Simulation summary

crystal & space group & functional & result \\
\hline
Na$_{6}$HgCl$_{8}$ & Fm$\bar{3}$m & DFT (r2SCAN) & E$_{g}$ (r2SCAN, no SOC) 3.17 eV \\
Ag$_{6}$MgF$_{8}$ & R$\bar{3}$ & r2SCAN + SOC & magnitude of the valence-band spin splitting 0.00 meV; coefficient α of the SOC-induced valence-band spin splitting 0.00 eV Å; CB spin splitting 0.00 meV; CB spin-splitting coefficient α 0.00 eV Å \\